First-principles data

1. Ba2RhTaO6 (space group Fm-3m): r2SCAN meta-GGA average sound velocity vm 3.93 km s⁻¹, fastest elastic wave speed in any crystal direction 6.52 km s⁻¹, minimum sound velocity over all directions 3.31 km s⁻¹, acoustic impedance Z (polycrystal) 50.8 MRayl, minimum lattice thermal conductivity at 300 K (Cahill model) 1.12 W/(m·K)